DFT results

Formula; Symmetry; Case; Theory; Remark; Result
an extra Ru atom in amorphous TiSi2O6; -; charge -1, mean over cells' lowest sites; r2SCAN; "this method missed its lab check; a learned potential made the glass"; separation of the ruthenium atom from its closest neighbor 1.99 angstrom
cubic silicon; Fd-3m, cubic; undissociated screw dislocation with interstitial Ru at its core,, Burgers vector 1/2⟨110⟩, line along ⟨110⟩, core structure: glide set, reconstructed with a double period, one defect per 15.4 Å of line; r2SCAN; -; "nearest-neighbor distance of Ru at the dislocation core, charge state 0 2.30 angstrom; Löwdin charge on Ru at the dislocation core in charge state 0 0.07 e; distance from the dislocation core center to the most stable site, q = 0 1.8 angstrom; Voronoi excess volume, before segregation, of its most favourable core site at charge 0 3.8 %"
single interstitial Ru atom in a-GeO2; -; q = +3, average of the lowest-energy sites of the cells; r2SCAN; "this method missed its lab check; a learned potential made the glass"; separation of the ruthenium atom from its closest neighbor 1.91 angstrom